Relaxed structures from a DFT study of these cases:
- a layer of atomic O on the Si/Ti-terminated C54-TiSi2(131) surface; axes a < b < c, 5.4 O atoms/nm²
- subsurface interstitial O under the Si/Ti-terminated C54-TiSi2(131) surface; axes a < b < c
- inward diffusion of O at the Si/Ti-terminated C54-TiSi2(131) surface; axes a < b < c
- outward diffusion of O at the Si/Ti-terminated C54-TiSi2(131) surface; axes a < b < c
- the transition state for diffusion of O into the Si/Ti-terminated C54-TiSi2(131) surface; axes a < b < c

They can include metastable forms, forms that only their symmetry keeps from distorting, and reference structures, such as a clean host or a free molecule. Many lattices were held, and may come from another functional. Learned potentials proposed many of the starting structures, and made any amorphous part.

A slab (4 O, 40 Si and 20 Ti atoms), relaxed in rev-vdW-DF2 with the first 18 atoms held:
64
Lattice="8.3057 0 0 -4.139 8.8658 0 0 0 23.3" pbc="T T F"
Si -1.577 3.965 5.5
Si 1.216 3.954 5.54
Ti 3.972 3.96 5.52
Ti -2.25 8.393 5.52
Si 0.507 8.398 5.5
Si 3.299 8.387 5.54
Si 0.493 1.588 6.075
Si 3.285 1.577 6.115
Ti 6.042 1.582 6.095
Ti -0.18 6.015 6.095
Si 2.576 6.021 6.075
Si 5.368 6.01 6.115
Ti -0.194 3.316 7.821
Si 2.562 3.321 7.801
Si 5.355 3.31 7.841
Si -0.868 7.743 7.841
Ti 1.889 7.749 7.821
Si 4.646 7.754 7.801
Si 4.611 0.956 8.324
Si -1.611 5.389 8.325
Ti 1.864 0.941 8.37
Si 7.424 0.929 8.378
Si 1.201 5.362 8.379
Ti 3.947 5.374 8.37
Si 1.186 2.652 10.143
Ti 3.954 2.674 10.11
Si 6.716 2.657 10.081
Ti -2.269 7.107 10.11
Si 0.493 7.089 10.081
Si 3.268 7.085 10.142
Si 0.455 0.297 10.672
Si 3.263 0.296 10.68
Ti 6.015 0.282 10.694
Ti -0.207 4.715 10.696
Si 2.538 4.729 10.672
Si 5.347 4.729 10.68
Ti -0.206 2.017 12.438
Si 5.352 2.016 12.412
Si 2.542 2.055 12.365
Ti 1.879 6.448 12.44
Si -0.869 6.45 12.414
Si 4.625 6.488 12.364
Si -1.626 4.098 12.895
Ti 3.963 4.102 12.949
Si 0.459 8.529 12.895
Ti -2.262 8.535 12.952
Si 1.226 4.055 13.127
Si 3.308 8.489 13.127
Si 6.569 1.502 14.565
Si 0.351 5.932 14.571
Ti 3.865 1.368 14.679
Ti -2.362 5.8 14.678
Si 1.1 1.305 14.767
Si 3.181 5.724 14.777
Si 5.023 3.427 15.271
Si -1.183 7.852 15.259
Ti -0.351 3.587 15.415
Ti 1.738 8.021 15.414
Si 4.561 7.881 15.535
Si 2.472 3.448 15.557
O 6.183 4.325 16.124
O -0.039 8.759 16.124
O 1.127 3.652 16.566
O 3.225 8.098 16.554

A slab (4 O, 40 Si and 20 Ti atoms), relaxed in rev-vdW-DF2 with the first 18 atoms held:
64
Lattice="8.3057 0 0 -4.139 8.8658 0 0 0 23.3" pbc="T T F"
Si -1.577 3.965 5.5
Si 1.216 3.954 5.54
Ti 3.972 3.96 5.52
Ti -2.25 8.393 5.52
Si 0.507 8.398 5.5
Si 3.299 8.387 5.54
Si 0.493 1.588 6.075
Si 3.285 1.577 6.115
Ti 6.042 1.582 6.095
Ti -0.18 6.015 6.095
Si 2.576 6.021 6.075
Si 5.368 6.01 6.115
Ti -0.194 3.316 7.821
Si 2.562 3.321 7.801
Si 5.355 3.31 7.841
Si -0.868 7.743 7.841
Ti 1.889 7.749 7.821
Si 4.646 7.754 7.801
Si 4.611 0.956 8.324
Si -1.611 5.389 8.324
Ti 1.863 0.941 8.37
Si 7.423 0.929 8.378
Si 1.201 5.362 8.378
Ti 3.946 5.374 8.37
Si 1.185 2.652 10.143
Ti 3.953 2.675 10.11
Si 6.716 2.656 10.081
Ti -2.269 7.108 10.11
Si 0.493 7.089 10.081
Si 3.269 7.085 10.143
Si 0.454 0.296 10.673
Si 3.263 0.297 10.678
Ti 6.015 0.282 10.695
Ti -0.207 4.715 10.695
Si 2.537 4.729 10.673
Si 5.347 4.729 10.679
Ti -0.207 2.015 12.44
Si 5.351 2.017 12.413
Si 2.539 2.056 12.364
Ti 1.877 6.448 12.441
Si -0.87 6.45 12.414
Si 4.623 6.489 12.364
Si -1.626 4.096 12.894
Ti 3.961 4.103 12.95
Si 0.459 8.529 12.895
Ti -2.262 8.536 12.952
Si 1.225 4.055 13.134
Si 3.307 8.488 13.133
Si 6.569 1.502 14.569
Si 0.347 5.934 14.57
Ti 3.863 1.367 14.678
Ti -2.36 5.8 14.678
Si 1.097 1.297 14.773
Si 3.181 5.727 14.775
Si 5.022 3.427 15.268
Si -1.194 7.857 15.268
Ti -0.349 3.587 15.417
Ti 1.735 8.02 15.416
Si 2.47 3.444 15.548
Si 4.556 7.877 15.545
O 6.179 4.326 16.125
O -0.042 8.76 16.125
O 1.132 3.659 16.565
O 3.218 8.091 16.562

A slab (4 O, 40 Si and 20 Ti atoms), relaxed in rev-vdW-DF2 with the first 18 atoms held:
64
Lattice="8.3057 0 0 -4.139 8.8658 0 0 0 23.3" pbc="T T F"
Si -1.577 3.965 5.5
Si 1.216 3.954 5.54
Ti 3.972 3.96 5.52
Ti -2.25 8.393 5.52
Si 0.507 8.398 5.5
Si 3.299 8.387 5.54
Si 0.493 1.588 6.075
Si 3.285 1.577 6.115
Ti 6.042 1.582 6.095
Ti -0.18 6.015 6.095
Si 2.576 6.021 6.075
Si 5.368 6.01 6.115
Ti -0.194 3.316 7.821
Si 2.562 3.321 7.801
Si 5.355 3.31 7.841
Si -0.868 7.743 7.841
Ti 1.889 7.749 7.821
Si 4.646 7.754 7.801
Si 4.608 0.958 8.319
Si -1.611 5.39 8.326
Ti 1.865 0.944 8.375
Si 7.424 0.929 8.376
Si 1.203 5.362 8.387
Ti 3.95 5.373 8.366
Ti 3.955 2.67 10.11
Si 6.713 2.665 10.086
Ti -2.28 7.108 10.104
Si 0.486 7.095 10.073
Si 3.269 7.097 10.13
Si 1.198 2.657 10.151
Si 0.453 0.311 10.662
Si 3.25 0.296 10.675
Ti 6.003 0.293 10.682
Ti -0.205 4.721 10.708
Si 2.563 4.735 10.674
Si 5.344 4.73 10.674
Si 5.342 2.016 12.439
Si 2.567 2.057 12.38
Si -0.897 6.479 12.395
Ti 1.869 6.471 12.384
Si 4.621 6.467 12.356
Ti -0.211 2.028 12.455
Si -1.618 4.11 12.898
Si 0.46 8.521 12.915
Si 1.204 4.079 13.045
Ti -2.289 8.542 12.97
Si 3.299 8.486 13.024
Ti 3.943 4.12 13.13
Si 0.394 5.945 14.499
Si 6.65 1.477 14.608
Ti 3.905 1.301 14.697
Si 1.196 1.399 14.703
Ti -2.33 5.804 14.678
Si 3.14 5.914 14.757
Si -1.091 7.813 15.234
Si 5.242 3.396 15.287
Ti 1.701 7.999 15.271
Si 4.57 7.951 15.271
Ti -0.271 3.619 15.411
Si 2.567 3.469 15.482
O -1.984 4.383 16.144
O 0.009 8.704 16.174
O 3.972 2.919 16.357
O 1.272 3.748 16.496

A slab (4 O, 40 Si and 20 Ti atoms), relaxed in rev-vdW-DF2 with the first 18 atoms held:
64
Lattice="8.3057 0 0 -4.139 8.8658 0 0 0 23.3" pbc="T T F"
Si -1.577 3.965 5.5
Si 1.216 3.954 5.54
Ti 3.972 3.96 5.52
Ti -2.25 8.393 5.52
Si 0.507 8.398 5.5
Si 3.299 8.387 5.54
Si 0.493 1.588 6.075
Si 3.285 1.577 6.115
Ti 6.042 1.582 6.095
Ti -0.18 6.015 6.095
Si 2.576 6.021 6.075
Si 5.368 6.01 6.115
Ti -0.194 3.316 7.821
Si 2.562 3.321 7.801
Si 5.355 3.31 7.841
Si -0.868 7.743 7.841
Ti 1.889 7.749 7.821
Si 4.646 7.754 7.801
Si 4.608 0.958 8.324
Si -1.615 5.391 8.324
Ti 1.866 0.942 8.371
Si 7.426 0.929 8.382
Si 1.204 5.362 8.382
Ti 3.95 5.375 8.371
Si 1.194 2.665 10.141
Ti 3.947 2.673 10.106
Si 6.705 2.666 10.086
Ti -2.275 7.106 10.106
Si 0.483 7.099 10.086
Si 3.278 7.098 10.141
Si 0.468 0.314 10.665
Si 3.25 0.301 10.681
Ti 6.003 0.292 10.679
Ti -0.219 4.725 10.679
Si 2.552 4.747 10.665
Si 5.334 4.734 10.681
Ti -0.205 2.031 12.431
Si 5.331 2.026 12.405
Si 2.56 2.051 12.392
Si -0.891 6.459 12.405
Ti 1.879 6.464 12.431
Si 4.644 6.484 12.392
Si -1.611 4.096 12.916
Si 0.472 8.529 12.916
Si 1.19 4.075 12.979
Si 3.274 8.508 12.979
Ti 3.942 4.121 13.057
Ti -2.28 8.554 13.057
Si 6.625 1.477 14.554
Si 0.402 5.91 14.554
Ti 3.924 1.349 14.693
Si 1.134 1.463 14.732
Ti -2.299 5.782 14.693
Si 3.218 5.896 14.732
Si 5.135 3.44 15.278
Ti -0.331 3.559 15.277
Si 2.415 3.572 15.324
Si -1.088 7.873 15.278
Ti 1.752 7.992 15.277
Si 4.498 8.005 15.324
O 6.305 4.267 16.166
O 0.082 8.7 16.166
O 3.801 2.939 16.274
O -2.421 7.372 16.274

A slab (4 O, 40 Si and 20 Ti atoms), relaxed in rev-vdW-DF2 with the first 18 atoms held:
64
Lattice="8.3057 0 0 -4.139 8.8658 0 0 0 23.3" pbc="T T F"
Si -1.577 3.965 5.5
Si 1.216 3.954 5.54
Ti 3.972 3.96 5.52
Ti -2.25 8.393 5.52
Si 0.507 8.398 5.5
Si 3.299 8.387 5.54
Si 0.493 1.588 6.075
Si 3.285 1.577 6.115
Ti 6.042 1.582 6.095
Ti -0.18 6.015 6.095
Si 2.576 6.021 6.075
Si 5.368 6.01 6.115
Ti -0.194 3.316 7.821
Si 2.562 3.321 7.801
Si 5.355 3.31 7.841
Si -0.868 7.743 7.841
Ti 1.889 7.749 7.821
Si 4.646 7.754 7.801
Si 4.609 0.957 8.316
Si -1.612 5.389 8.333
Ti 1.863 0.941 8.361
Si 7.421 0.929 8.379
Si 1.202 5.364 8.379
Ti 3.948 5.376 8.375
Si 1.173 2.678 10.114
Ti 3.939 2.672 10.098
Si 6.701 2.669 10.087
Ti -2.276 7.096 10.121
Si 0.502 7.091 10.084
Si 3.279 7.096 10.161
Si 0.466 0.305 10.673
Si 3.274 0.279 10.652
Ti 6.008 0.301 10.684
Ti -0.233 4.738 10.678
Si 2.542 4.749 10.657
Si 5.334 4.723 10.688
Si 2.492 2.033 12.22
Si 5.321 2.026 12.416
Ti 1.899 6.445 12.448
Si -0.874 6.465 12.446
Si 4.635 6.494 12.409
Ti -0.197 2.035 12.458
Si -1.599 4.105 12.939
Si 1.131 4.102 12.942
Si 0.478 8.511 12.883
Ti -2.275 8.571 13.03
Si 3.299 8.512 13.077
Ti 3.956 4.101 13.156
Ti 3.861 1.322 14.636
Si 6.546 1.572 14.582
O 2.911 3.054 14.576
Si 0.462 5.914 14.606
Ti -2.297 5.773 14.689
Si 0.905 1.255 14.899
Si 3.196 5.999 14.855
Si -1.08 7.802 15.221
Ti 1.709 8.07 15.246
Ti -0.23 3.573 15.373
Si 4.607 7.822 15.432
Si 5.211 3.502 15.618
Si 2.496 3.93 15.999
O -0.012 8.807 16.103
O -1.797 4.374 16.261
O 3.963 3.402 16.769

A slab (4 O, 40 Si and 20 Ti atoms), relaxed in rev-vdW-DF2 with the first 18 atoms held:
64
Lattice="8.3057 0 0 -4.139 8.8658 0 0 0 23.3" pbc="T T F"
Si -1.577 3.965 5.5
Si 1.216 3.954 5.54
Ti 3.972 3.96 5.52
Ti -2.25 8.393 5.52
Si 0.507 8.398 5.5
Si 3.299 8.387 5.54
Si 0.493 1.588 6.075
Si 3.285 1.577 6.115
Ti 6.042 1.582 6.095
Ti -0.18 6.015 6.095
Si 2.576 6.021 6.075
Si 5.368 6.01 6.115
Ti -0.194 3.316 7.821
Si 2.562 3.321 7.801
Si 5.355 3.31 7.841
Si -0.868 7.743 7.841
Ti 1.889 7.749 7.821
Si 4.646 7.754 7.801
Si 4.609 0.956 8.318
Si -1.613 5.389 8.332
Ti 1.863 0.941 8.36
Si 7.421 0.929 8.379
Si 1.202 5.365 8.378
Ti 3.948 5.377 8.374
Si 1.172 2.68 10.112
Ti 3.938 2.673 10.098
Si 6.7 2.668 10.086
Ti -2.274 7.096 10.122
Si 0.503 7.09 10.084
Si 3.281 7.096 10.163
Si 0.468 0.307 10.671
Si 3.277 0.277 10.653
Ti 6.009 0.3 10.687
Ti -0.235 4.738 10.674
Si 5.333 4.723 10.685
Si 2.539 4.75 10.658
Si 2.492 2.028 12.219
Si 5.319 2.026 12.415
Si -0.868 6.464 12.443
Si 4.638 6.492 12.411
Ti -0.196 2.033 12.459
Ti 1.902 6.445 12.454
Si -1.594 4.106 12.934
Si 1.133 4.099 12.938
Si 0.477 8.516 12.89
Ti -2.274 8.567 13.027
Si 3.3 8.509 13.071
Ti 3.961 4.102 13.151
O 2.883 3.072 14.546
Ti 3.845 1.334 14.647
Si 6.554 1.563 14.578
Si 0.473 5.906 14.612
Ti -2.294 5.77 14.686
Si 0.905 1.239 14.907
Si 3.206 5.998 14.876
Si -1.067 7.796 15.206
Ti 1.706 8.07 15.252
Ti -0.227 3.566 15.37
Si 4.625 7.813 15.45
Si 5.242 3.481 15.581
Si 2.514 3.908 16.004
O -0.016 8.801 16.105
O -1.795 4.372 16.256
O 3.989 3.302 16.717

A slab (4 O, 40 Si and 20 Ti atoms), relaxed in rev-vdW-DF2 with the first 18 atoms held:
64
Lattice="8.3057 0 0 -4.139 8.8658 0 0 0 23.3" pbc="T T F"
Si -1.577 3.965 5.5
Si 1.216 3.954 5.54
Ti 3.972 3.96 5.52
Ti -2.25 8.393 5.52
Si 0.507 8.398 5.5
Si 3.299 8.387 5.54
Si 0.493 1.588 6.075
Si 3.285 1.577 6.115
Ti 6.042 1.582 6.095
Ti -0.18 6.015 6.095
Si 2.576 6.021 6.075
Si 5.368 6.01 6.115
Ti -0.194 3.316 7.821
Si 2.562 3.321 7.801
Si 5.355 3.31 7.841
Si -0.868 7.743 7.841
Ti 1.889 7.749 7.821
Si 4.646 7.754 7.801
Si 4.61 0.957 8.336
Si -1.615 5.392 8.322
Ti 1.872 0.934 8.38
Si 7.422 0.928 8.377
Si 1.203 5.364 8.375
Ti 3.951 5.373 8.382
Si 1.106 2.701 10.026
Ti 3.935 2.669 10.135
Si 6.686 2.674 10.06
Ti -2.259 7.105 10.117
Si 0.501 7.098 10.093
Si 3.307 7.093 10.168
Si 2.531 4.76 10.649
Si 0.492 0.312 10.676
Ti 6.036 0.281 10.698
Ti -0.227 4.737 10.692
Si 5.326 4.743 10.691
Si 3.301 0.268 10.761
Si 2.339 2.16 12.1
Ti -0.258 2.036 12.415
Si 5.384 2.052 12.356
Ti 1.919 6.456 12.443
Si 4.689 6.522 12.419
Si -0.858 6.491 12.454
Si -1.58 4.122 12.916
Si 0.549 8.494 12.948
Ti 3.933 4.112 13.014
Si 3.345 8.493 13.042
Si 1.187 4.069 13.089
Ti -2.183 8.628 13.172
O 2.769 1.715 13.698
Si 6.517 1.498 14.537
Si 0.443 5.896 14.589
Ti -2.256 5.76 14.693
Si 3.308 5.906 14.716
Ti 4.039 1.159 14.951
Si 0.511 1.032 15.065
Si 5.166 3.459 15.249
Ti -0.325 3.494 15.308
Ti 1.854 7.959 15.302
Si -1.005 7.714 15.365
Si 2.231 3.891 15.528
Si 4.619 7.613 15.783
O 3.711 2.944 16.067
O -1.987 4.26 16.188
O 0.158 8.561 16.311

A slab (4 O, 40 Si and 20 Ti atoms), relaxed in rev-vdW-DF2 with the first 18 atoms held:
64
Lattice="8.3057 0 0 -4.139 8.8658 0 0 0 23.3" pbc="T T F"
Si -1.577 3.965 5.5
Si 1.216 3.954 5.54
Ti 3.972 3.96 5.52
Ti -2.25 8.393 5.52
Si 0.507 8.398 5.5
Si 3.299 8.387 5.54
Si 0.493 1.588 6.075
Si 3.285 1.577 6.115
Ti 6.042 1.582 6.095
Ti -0.18 6.015 6.095
Si 2.576 6.021 6.075
Si 5.368 6.01 6.115
Ti -0.194 3.316 7.821
Si 2.562 3.321 7.801
Si 5.355 3.31 7.841
Si -0.868 7.743 7.841
Ti 1.889 7.749 7.821
Si 4.646 7.754 7.801
Si 4.606 0.959 8.319
Si -1.607 5.388 8.331
Ti 1.865 0.942 8.363
Si 7.423 0.933 8.375
Si 1.2 5.361 8.378
Ti 3.951 5.374 8.373
Si 1.2 2.66 10.137
Ti 3.957 2.675 10.11
Si 6.706 2.673 10.08
Ti -2.273 7.107 10.106
Si 0.482 7.086 10.086
Si 3.269 7.089 10.141
Si 0.458 0.302 10.653
Si 3.253 0.302 10.681
Ti 5.999 0.296 10.669
Ti -0.207 4.713 10.733
Si 2.554 4.729 10.677
Si 5.338 4.732 10.694
Ti -0.202 2.043 12.385
Si 5.347 2.023 12.426
Si 2.537 2.059 12.364
Si -0.915 6.46 12.433
Ti 1.863 6.46 12.405
Si 4.633 6.475 12.371
Si 0.463 8.51 12.892
Si -1.629 4.081 12.971
Si 3.298 8.518 13.039
Ti -2.3 8.571 12.999
Si 1.217 4.056 13.069
Ti 3.941 4.113 13.06
Si 6.654 1.449 14.515
Si 0.387 5.873 14.582
Si 3.223 6.078 14.633
Ti 3.989 1.28 14.712
Si 1.072 1.444 14.734
Ti -2.344 5.697 14.798
O 3.844 3.221 15.009
Si -1.121 7.77 15.16
Ti 1.693 8.014 15.218
Ti -0.337 3.533 15.325
Si 4.578 7.953 15.355
Si 2.456 4.118 15.818
O -0.026 8.667 16.106
O 6.173 4.249 16.166
Si 4.859 3.197 16.651
O 3.474 4.081 17.186

A slab (4 O, 40 Si and 20 Ti atoms), relaxed in rev-vdW-DF2 with the first 18 atoms held:
64
Lattice="8.3057 0 0 -4.139 8.8658 0 0 0 23.3" pbc="T T F"
Si -1.577 3.965 5.5
Si 1.216 3.954 5.54
Ti 3.972 3.96 5.52
Ti -2.25 8.393 5.52
Si 0.507 8.398 5.5
Si 3.299 8.387 5.54
Si 0.493 1.588 6.075
Si 3.285 1.577 6.115
Ti 6.042 1.582 6.095
Ti -0.18 6.015 6.095
Si 2.576 6.021 6.075
Si 5.368 6.01 6.115
Ti -0.194 3.316 7.821
Si 2.562 3.321 7.801
Si 5.355 3.31 7.841
Si -0.868 7.743 7.841
Ti 1.889 7.749 7.821
Si 4.646 7.754 7.801
Si 4.606 0.965 8.315
Si -1.615 5.387 8.317
Ti 1.863 0.945 8.357
Si 7.425 0.933 8.379
Si 1.209 5.358 8.374
Ti 3.952 5.371 8.358
Si 1.201 2.691 10.125
Si 6.688 2.672 10.103
Ti -2.273 7.096 10.101
Si 0.504 7.07 10.089
Si 3.294 7.079 10.144
Ti 3.947 2.664 10.155
Si 3.268 0.24 10.637
Si 0.458 0.311 10.661
Ti 6.032 0.256 10.652
Ti -0.213 4.727 10.685
Si 2.536 4.77 10.651
Si 5.362 4.754 10.688
Si 2.34 1.943 12.211
O 3.99 2.523 12.403
Si -0.893 6.465 12.408
Ti 1.914 6.474 12.443
Si 4.654 6.551 12.362
Si 5.579 1.791 12.519
Ti -0.201 2.067 12.467
Si -1.606 4.135 12.932
Si 0.459 8.458 12.928
Si 1.21 4.106 13.041
Ti -2.265 8.556 13.022
Si 3.336 8.511 13.118
Ti 3.967 4.336 13.216
Si 0.43 5.934 14.589
Ti 3.961 1.336 14.684
Si 6.63 1.535 14.686
Ti -2.318 5.827 14.701
Si 1.188 1.475 14.755
Si 3.172 6.024 14.855
Ti -0.285 3.601 15.327
Si -1.106 7.837 15.267
Ti 1.7 8.041 15.285
Si 5.119 3.48 15.371
Si 2.441 3.587 15.37
Si -3.718 8.002 15.368
O -1.985 4.343 16.181
O -0.016 8.787 16.159
O 3.804 2.994 16.373

A slab (4 O, 40 Si and 20 Ti atoms), relaxed in rev-vdW-DF2 with the first 18 atoms held:
64
Lattice="8.3057 0 0 -4.139 8.8658 0 0 0 23.3" pbc="T T F"
Si -1.577 3.965 5.5
Si 1.216 3.954 5.54
Ti 3.972 3.96 5.52
Ti -2.25 8.393 5.52
Si 0.507 8.398 5.5
Si 3.299 8.387 5.54
Si 0.493 1.588 6.075
Si 3.285 1.577 6.115
Ti 6.042 1.582 6.095
Ti -0.18 6.015 6.095
Si 2.576 6.021 6.075
Si 5.368 6.01 6.115
Ti -0.194 3.316 7.821
Si 2.562 3.321 7.801
Si 5.355 3.31 7.841
Si -0.868 7.743 7.841
Ti 1.889 7.749 7.821
Si 4.646 7.754 7.801
Si 4.616 0.943 8.331
Si -1.613 5.385 8.312
Ti 1.869 0.945 8.399
Si 7.42 0.93 8.401
Si 1.197 5.364 8.381
Ti 3.949 5.374 8.363
Ti 3.92 2.677 10.068
Si 6.675 2.653 10.138
Ti -2.295 7.088 10.096
Si 0.462 7.094 10.094
Si 3.282 7.113 10.134
Si 1.175 2.665 10.156
Si 2.501 4.798 10.597
Si 3.229 0.218 10.692
Si 0.475 0.325 10.706
Ti 6.002 0.264 10.707
Ti -0.241 4.721 10.675
Si 5.338 4.755 10.676
O 3.797 2.543 12.101
Si -0.917 6.468 12.423
Ti 1.876 6.483 12.419
Si 4.631 6.542 12.351
Ti -0.186 2.02 12.522
Si 5.415 1.893 12.564
Si -1.658 4.081 12.896
Si 1.115 4.148 12.928
Si 2.373 2.085 13.031
Si 0.399 8.519 12.989
Ti 3.983 4.278 13.118
Si 3.292 8.486 13.097
Ti -2.295 8.556 13.094
Si 0.41 5.879 14.556
Si 6.628 1.429 14.715
Ti -2.335 5.772 14.692
Si 3.153 5.915 14.79
Ti 3.954 1.195 14.97
Si 0.992 1.292 15.071
Si 5.174 3.412 15.276
Ti -0.331 3.538 15.304
Si 2.402 3.538 15.298
Si -1.082 7.723 15.34
Ti 1.705 7.93 15.311
Si 4.543 7.83 15.399
O -1.996 4.292 16.176
O 3.798 2.945 16.259
O 0.043 8.557 16.328

A slab (4 O, 40 Si and 20 Ti atoms), relaxed in rev-vdW-DF2 with the first 18 atoms held:
64
Lattice="8.3057 0 0 -4.139 8.8658 0 0 0 23.3" pbc="T T F"
Si -1.577 3.965 5.5
Si 1.216 3.954 5.54
Ti 3.972 3.96 5.52
Ti -2.25 8.393 5.52
Si 0.507 8.398 5.5
Si 3.299 8.387 5.54
Si 0.493 1.588 6.075
Si 3.285 1.577 6.115
Ti 6.042 1.582 6.095
Ti -0.18 6.015 6.095
Si 2.576 6.021 6.075
Si 5.368 6.01 6.115
Ti -0.194 3.316 7.821
Si 2.562 3.321 7.801
Si 5.355 3.31 7.841
Si -0.868 7.743 7.841
Ti 1.889 7.749 7.821
Si 4.646 7.754 7.801
Si 7.391 0.94 8.311
Ti 1.842 0.963 8.304
Si 4.627 0.983 8.261
Si -1.6 5.374 8.305
Si 1.21 5.357 8.408
Ti 3.956 5.371 8.4
Ti 3.953 2.656 10.142
Si 6.704 2.67 10.101
Ti -2.302 7.02 10.09
Si 0.491 7.069 10.136
Si 1.251 2.66 10.189
Si 3.303 7.078 10.202
Si 3.339 0.308 10.427
Si 0.355 0.431 10.487
Ti 6.011 0.275 10.732
Ti -0.217 4.722 10.737
Si 2.568 4.737 10.709
Si 5.339 4.7 10.738
O -2.283 8.659 11.289
Si 5.327 2.011 12.461
Ti -0.223 2.054 12.49
Si 2.555 2.104 12.512
Si 4.632 6.434 12.455
Ti 1.892 6.463 12.458
Si -0.854 6.422 12.552
Si -1.625 4.094 12.984
Si 1.195 4.088 13.026
Si 0.459 8.504 12.974
Ti 3.959 4.122 13.131
Si 3.346 8.481 13.107
Ti -2.26 8.519 13.3
Si 6.614 1.473 14.608
Si 0.456 5.882 14.636
Ti 3.888 1.27 14.78
Ti -2.303 5.789 14.784
Si 3.207 5.879 14.797
Si 1.077 1.451 14.865
Si 5.157 3.405 15.337
Ti -0.331 3.545 15.347
Ti 1.751 7.983 15.313
Si 2.424 3.557 15.368
Si -0.985 7.743 15.438
Si 4.482 7.894 15.419
O 6.305 4.275 16.228
O 3.814 2.906 16.314
O 0.129 8.704 16.293

A slab (4 O, 40 Si and 20 Ti atoms), relaxed in rev-vdW-DF2 with the first 18 atoms held:
64
Lattice="8.3057 0 0 -4.139 8.8658 0 0 0 23.3" pbc="T T F"
Si -1.577 3.965 5.5
Si 1.216 3.954 5.54
Ti 3.972 3.96 5.52
Ti -2.25 8.393 5.52
Si 0.507 8.398 5.5
Si 3.299 8.387 5.54
Si 0.493 1.588 6.075
Si 3.285 1.577 6.115
Ti 6.042 1.582 6.095
Ti -0.18 6.015 6.095
Si 2.576 6.021 6.075
Si 5.368 6.01 6.115
Ti -0.194 3.316 7.821
Si 2.562 3.321 7.801
Si 5.355 3.31 7.841
Si -0.868 7.743 7.841
Ti 1.889 7.749 7.821
Si 4.646 7.754 7.801
Si 4.619 0.989 8.3
Si -1.604 5.389 8.331
Ti 1.858 0.948 8.351
Si 7.423 0.932 8.392
Si 1.219 5.353 8.374
Ti 3.958 5.372 8.385
Si 1.127 2.7 10.069
Si 6.707 2.68 10.098
Si 0.6 7.03 10.092
Ti -2.277 7.098 10.093
Ti 3.948 2.656 10.186
Si 3.299 7.098 10.154
Si 3.373 0.164 10.442
Si 0.436 0.335 10.655
Ti 6.025 0.302 10.714
Ti -0.207 4.743 10.715
Si 2.578 4.735 10.729
Si 5.346 4.741 10.707
O 2.821 1.363 11.571
Ti 1.939 6.532 12.439
Si -0.85 6.562 12.413
Si 4.684 6.573 12.379
Ti -0.185 2.096 12.488
Si 5.408 2.088 12.488
Si 2.558 2.293 12.989
Si -1.555 4.18 12.964
Si 1.171 4.211 12.992
Si 0.547 8.573 13.022
Ti -2.235 8.662 12.951
Si 3.356 8.558 13.088
Ti 4.035 4.261 13.151
Si 6.677 1.546 14.626
Si 0.457 5.996 14.582
Ti -2.244 5.889 14.702
Si 3.255 5.997 14.799
Si 1.182 1.41 14.931
Ti 4.021 1.369 14.873
Si 5.225 3.534 15.341
Ti -0.245 3.632 15.334
Si -1.101 7.937 15.32
Ti 1.786 8.051 15.325
Si 2.454 3.693 15.421
Si -3.686 7.974 15.365
O -1.911 4.397 16.201
O 3.873 3.035 16.323
O 0.112 8.684 16.268

A slab (4 O, 40 Si and 20 Ti atoms), relaxed in rev-vdW-DF2 with the first 18 atoms held:
64
Lattice="8.3057 0 0 -4.139 8.8658 0 0 0 23.3" pbc="T T F"
Si -1.577 3.965 5.5
Si 1.216 3.954 5.54
Ti 3.972 3.96 5.52
Ti -2.25 8.393 5.52
Si 0.507 8.398 5.5
Si 3.299 8.387 5.54
Si 0.493 1.588 6.075
Si 3.285 1.577 6.115
Ti 6.042 1.582 6.095
Ti -0.18 6.015 6.095
Si 2.576 6.021 6.075
Si 5.368 6.01 6.115
Ti -0.194 3.316 7.821
Si 2.562 3.321 7.801
Si 5.355 3.31 7.841
Si -0.868 7.743 7.841
Ti 1.889 7.749 7.821
Si 4.646 7.754 7.801
Si 4.606 0.96 8.325
Si -1.612 5.39 8.319
Ti 1.864 0.943 8.374
Si 7.422 0.928 8.38
Si 1.203 5.366 8.38
Ti 3.952 5.375 8.366
Ti 3.957 2.669 10.127
Si 6.716 2.665 10.091
Ti -2.291 7.109 10.094
Si 0.481 7.106 10.067
Si 3.256 7.102 10.127
Si 1.206 2.657 10.15
Si 0.448 0.314 10.665
Si 3.242 0.298 10.685
Ti 5.995 0.302 10.696
Ti -0.196 4.726 10.686
Si 2.571 4.735 10.671
Si 5.343 4.733 10.658
Si 4.606 6.464 12.343
Si 2.57 2.06 12.407
Si -0.867 6.491 12.38
Ti 1.841 6.45 12.388
Ti -0.199 2.02 12.473
Si 5.316 2.031 12.464
Si -1.557 4.137 12.818
Si 0.461 8.504 12.923
Si 1.193 4.069 13.01
Ti -2.291 8.54 12.995
Si 3.29 8.451 13.035
Ti 3.964 4.128 13.162
Si 6.565 1.433 14.52
Ti -2.375 5.859 14.546
Ti 3.896 1.268 14.722
Si 0.351 5.817 14.659
Si 3.001 5.909 14.74
Si 1.167 1.364 14.769
O 5.092 4.305 15.111
Si -1.08 7.772 15.225
Si 4.513 7.925 15.275
Ti 1.67 7.962 15.278
Ti -0.237 3.399 15.446
Si 2.47 3.468 15.415
Si 5.416 2.968 16.011
O 0.004 8.638 16.195
O 3.795 2.667 16.435
O 6.739 3.328 16.896
